Simulation summary

| crystal | space group | case | method | remark | result |
|---|---|---|---|---|---|
| B$_{2}$H$_{6}$(ads) on bare β-phase Si$_{3}$N$_{4}$(0001) | - | coverage 0.67 per nm², reacted: split into B2H5 (on N and Si) and H (on Si), 2 B-H bonds opened | RPBE-D3//r2SCAN+rVV10 | not checked against measurements; the surface is metastable, as it has a lower form; other products may be lower | reactive adsorption energy from the gas (negative if exothermic) -3.69 eV |
| HfO2 | Pca21 | Sc on Hf's site, charge 0, spin 1/2, about C1 symmetry, nucleus: O with 2 Hf at 2.02 to 2.11 Å and 1 Sc at 2.16 Å, 2.68 Å from the atom with the most spin | HSE | a lower, rearranged state exists; the electron may be partly the host's own; the sign means little, as η is near 1 | quadrupole coupling eQVzz/h of ¹⁷O -0.97 MHz; field-gradient asymmetry η 0.95 |
| GaAs (F-43m) with Ti on 3.12% of the Ga sites (6.9×10²⁰ cm⁻³) | - | periodic array of neutral dopants, at the undoped r2SCAN lattice, site symmetry -42m, no spin-orbit coupling | LAK on r2SCAN geometries | not checked against measurements; another form is close in energy, and other methods may prefer it | mean energy of the majority-spin Ti d level in the conduction band (above the valence band edge) 1.72 eV; bottom of the majority-spin Ti d level in the conduction band (above the valence band edge) 1.15 eV; top of the majority-spin Ti d level in the conduction band (above the valence band edge) 2.52 eV; filling of the majority-spin Ti d level in the conduction band 0.0 %; share on Ti of the majority-spin Ti d level in the conduction band 64 % |
| SiC | #186 | recoil event initiated on the carbon sublattice, polytype 4H, site: one of the inequivalent positions, coordination: 4 Si, cell: 192 atoms at 0 K, recoil: ≈3° off a bond axis and away from that neighbor, angle to closest bond direction: 68°, angle to c: 112°, impact parameter: 1.6 Å to Si lying 3.2 Å ahead, recoil energy: 22.6 eV, one run | r2SCAN molecular dynamics | - | time of the highest potential energy 71.0 fs; distance of the struck atom from its site (at the highest potential energy) 4.94 Å; closest C-C approach in the cell 1.24 Å; closest C-Si approach in the cell 1.60 Å; closest Si-Si approach in the cell 2.40 Å |